compound	system	functional	remark	single-atom spring constant k_max along the stiffest direction with all other atoms clamped [eV/Å²]	on-site force constant along the intermediate principal axis (all other atoms fixed) [eV/Å²]	lowest eigenvalue of the single-atom Hessian (all other atoms frozen) [eV/Å²]
4H-carborundum	magnesium–silicon complex (MgSi–SiC), 4H polytype, charge +4, Cs symmetry, atom: the defect's Si, with 4 C, 1 Mg and 3 Si as neighbours	DFT-r2SCAN	further local modes may be missing	32.5	28.5	23.5